PBEsol ΔSCF on r2SCAN+rVV10 geometries predicts that a surface W atom (bonded to 10 W, and to Si and Cl of the adsorbate; 0.1 Å above the adsorbate-free surface's top heavy atom) beside reacted SiCl2 (split into ClSi (on W) and Cl (on W)) on clean (110) surface of tungsten (coverage 0.88 per nm²) (remark: its lab check passed, but had no case like this; other products may be lower) has a W 4f7/2 binding energy (referenced to the Fermi level, calibrated to one measured line) of 31.22 eV and a ΔBE(W 4f7/2) vs. the substrate peak of -0.17 eV.